Computed values

NbCr3C4 [C2/m], spins ferromagnetic | DFT-PBE | computed band gap 0.00 eV
In2PSb [P3m1], ordering with P3m1 symmetry, 38% of pairs unlike | DFT-PBE | volume 31.3 Å³ per atom
ScIn3N4 [Pm] | DFT (LDA) | hole mass (harmonic mean over directions) 0.314 m_e
PbZn5S3Se3 [Cm] | DFT-PBEsol | formation energy -0.61 eV per atom
Sn2PbSi [P21/m] | MACE-MPA-0 (machine-learned potential) | bulk modulus 35 GPa
In8N7As [Cm], (100) in-plane biaxial strain of -1% | DFT-PBE | density of states within about 0.4 eV of the Fermi level 0.059 states/eV per atom | energy relative to the unstrained cell 2.265 meV/atom | mean in-plane stress, positive in tension -2.016 GPa
NaTi2CAs [P4mm], -3.6% uniaxial strain along [100] | DFT-PBEsol (remark: doubtful) | density of states within about 0.2 eV of the Fermi level 0.509 states/eV per atom
ZnHfO3 [R3c] | DFT-PBEsol | hole mass (harmonic mean over directions) 1.921 m_e